| crystal | case | theory | remark | A_iso(²⁹Si) [MHz] | axial spin-dipolar term b of the ²⁹Si A-tensor (A∥ = a_iso + 2b) [MHz] |
|---|---|---|---|---|---|
| c-Si | indium on a lattice site complexed with zinc on a lattice site, charge 0, spin 1/2, about Cs symmetry, nucleus: Si with 1 Zn at 2.32 Å and 3 Si at 2.33 to 2.36 Å, 4.07 Å from the atom with the most spin | DD-PBE0 on HSE06 geometries | the cell is far too small for this state; rough, as it's sensitive to the k-mesh; the isotropic part lacks core polarization | 8.45 | -1.18 |